According to r²SCAN+rVV10, WCl6 adsorbed on amorphous SiO2 with 4.1 OH per nm² (coverage 0.69 per nm², intact) (remark: this method missed its lab check; one small patch, and a learned potential made the glass; the surface is metastable, as it has a lower form) has an adsorption energy, negative when adsorption is favourable of -0.79 eV.